Simulation summary

We ran r2SCAN on BiB2AsO6 (space group P1) and found that its formation energy from the elements is -1.93 eV per atom.
We ran r2SCAN+U on Ruddlesden-Popper K3Ni2F7 and found that its formation energy from the elements is -2.73 eV per atom.
We ran PBEsol on TiH (space group P-42m) and found that its formation energy from the elements is -0.41 eV per atom.
When Mg3Al2P4 (space group I222) is calculated with HSE06, the formation energy from the elements is -0.66 eV per atom.
When Rb2Au3Tl (space group #51) is calculated with r2SCAN, the formation energy from the elements is -0.33 eV per atom.
When NiAl2CrO6 (space group #1) is calculated with r2SCAN+U, the formation energy from the elements is -2.52 eV per atom.
We ran PBE on Ba3Cr4Mn2As6 (space group #139) and found that its formation energy from the elements is -0.56 eV per atom.
When KCdAu3(CN)6 (space group C2) is calculated with r2SCAN, the formation energy from the elements is 0.14 eV per atom.
We ran r2SCAN on MnTcO4 (space group #109) and found that its formation energy from the elements is -1.83 eV per atom.
We ran r2SCAN+rVV10 on Rb2MnF5 (space group #123) and found that its formation energy from the elements is -3.05 eV per atom.
When Eu2CoGa6 (space group #225) is calculated with PBE, the formation energy from the elements is -0.47 eV per atom.
We ran rVV10 on Cs4SnF6 (space group Cm) and found that its formation energy from the elements is -2.73 eV per atom.